AM05 gives antifluorite Mg2Ge a lowest zone-center optical phonon frequency (negative if imaginary) of 216.9 cm^-1.